At the GGA-PBEsol level, Ga2S3 (R-3c) shows a me* of 0.08 m₀. According to SCAN, SnSi3O8 (Immm) has a me* of 0.36 m₀. At the PBE+D3 level, GaAlN2 (P3m1) (+2% biaxial strain in the (11-20) plane, other dimensions held) shows a me* of 0.21 m₀. According to GGA-PBEsol, rutile MgF2 (P42/mnm) (+2% uniaxial strain along [001], other dimensions held) has a me* of 0.52 m₀. According to mBJ, O3-NaCoO2 (R-3m) (-0.5% biaxial strain in the (0001) plane) has a me* of 1.85 m₀. At the LDA level, zinc-blende AlP (F-43m) (at 1.5 gigapascals) shows a me* of 0.31 m₀. According to GGA-PBEsol, rock-salt SrS (Fm-3m) has a me* of 0.40 m₀. According to rSCAN, GeS2-II has a me* of 1.02 m₀. According to GLLB-SC, brucite MgH2O2 (P-3m1) has a me* of 0.51 m₀. At the LDA level, GeSiC2 (P-6m2) (uniaxially strained by -3% along [1-100], zero transverse strain) shows a me* of 0.38 m₀. According to AM05, GaBNP (P3m1) (+3.6% (0001) biaxial strain) (remark: doubtful: the gap is so narrow that the bands may be inverted) has a me* of 0.23 m₀. At the GGA-PBEsol level, Ga3Sr3SiGe2H3 (R3) shows a me* of 0.27 m₀. According to r²SCAN, PdK2Br4 (P4/mmm) (+1% axial strain in the [001] direction) has a me* of 0.81 m₀. At the LDA level, BN (F-43m) (-2% biaxial strain in the (111) plane) shows a me* of 0.38 m₀. According to SCAN, ZnSiN2 (P3m1) (at 3 GPa) has a me* of 0.27 m₀. At the r²SCAN level, alpha-KHF2 shows a me* of 0.57 m₀.